We ran transition-state theory on optB88-vdW//r2SCAN+rVV10 on the reaction O-H* + Ru(cymene)(chd) → O-Ru(cymene)(chd·H)* (Ru(cymene)(chd) = (1,3-cyclohexadiene)(p-cymene)ruthenium) at a full inhibitor layer of bis(dimethylamino)dimethylsilane (bound by SiMe2(NMe2)2 + H* → SiC4H12N* + C2H7N; 2.1 per nm²) on amorphous SiO₂ film surface with an areal OH density of 4.1/nm² (1.45 nm² surface unit cell, gas-phase pressure of 10 Pa) (remark: not checked against measurements; an unconfirmed saddle; one patch of a glass that a learned potential made; the product can fall back, so it assumes a further step that takes 1 s; the slab has a lower form; with estimated vibrations) and found that its log10 of the net turnover frequency in s⁻¹ at 150 °C, neglecting competing reactions is -21.9, its log10 of the net turnover frequency in s⁻¹ at 250 °C, neglecting competing reactions is -20.8 and its log10 of the net turnover frequency in s⁻¹ at 350 °C, neglecting competing reactions is -20.1.